First-principles data

Within r²SCAN, LiTaOsGe (F-43m, no. 216) is found to have an energy offset between the first and second valence bands of 0.00 eV. Within r²SCAN+rVV10, RbK3Tl4Br8 (R-3m) is found to have an energy offset between the first and second valence bands of 0.15 eV. Within r²SCAN, Y₃InS₆ (Pnnm, no. 58) is found to have an energy offset between the first and second valence bands of 0.00 eV. C4H7N3O4S (P21/c) was studied in r²SCAN+rVV10, where its energy offset between the first and second valence bands equals 0.00 eV. Pb₄O₂SBr₂ (C2/m, no. 12) was studied in r²SCAN+rVV10, where its energy offset between the first and second valence bands equals 0.54 eV. Within r²SCAN, clinopyroxene CaMgGe₂O₆ is found to have an energy offset between the first and second valence bands of 0.10 eV. Within r²SCAN, InTiSbO6 (P-31c) is found to have an energy offset between the first and second valence bands of 0.00 eV. Within r²SCAN+rVV10, CsTlSiSe₂S (C2/m, no. 12) is found to have an energy offset between the first and second valence bands of 0.04 eV.